BaSr2Al5 (P63/mmc, no. 194) by r2SCAN meta-GGA => mean Bader charge (Ba) 1.14 e, mean Bader charge (Sr) 1.24 e, mean Bader charge (Al) -0.72 e